Calculated properties

Q: What does rev-vdW-DF2//r2SCAN+rVV10 give for the reaction aniline → NHPh* + H* (by N-H scission, opening one of the surface's Si-N bonds) on Cl/NH-terminated β-Si₃N₄(0001) (6.0 Cl nm⁻², 6.0 NH nm⁻²) (surface cell area 1.50 nm²) (remark: not checked against measurements)?
A: The reaction energy to the adsorbed products, relative to the separated reactants is 0.99 eV.